Computed values

PBEsol gives Mg on Au's site at the 1/2⟨110⟩ 60° dislocation in Au (Fm-3m) (Burgers vector 1/2⟨110⟩, line along ⟨110⟩, glide plane (111), one defect per 8.7 Å of line) a shortest interatomic distance to Mg at the core of 2.80 Å, a q_Löwdin(Mg) at the dislocation core of 1.04 e, a distance of the lowest-energy site from the dislocation core centre of 2.9 Å and a percentage excess in Voronoi volume at its preferred site in the pristine core of 3.0 %.